First-principles data

F4Sn in C2/c, monoclinic, 3 GPa by HSE06+D3 => lowest q = 0 optical phonon frequency ν_opt (minus sign if imaginary) 124.0 cm-1